formula  system  theory  remark  infrared intensity per cell for polarization perpendicular to the surface [km/mol]
α-cristobalite SiO2(101) with 4.9 single silanols per nm²  band of the C-H stretch of CH2 bonded to C and N (mixed with the antisymmetric C-H stretch of CH2 bonded to two C; the highest in wavenumber of 3 such; one mode per cell) at the reacting site after the step O-H* + SiMe3(NC4H8) → O-SiMe2(NC4H8)* + CH4, 1.6 nm² cell  r2SCAN+rVV10  not checked against measurements; the product may have lower forms  7.7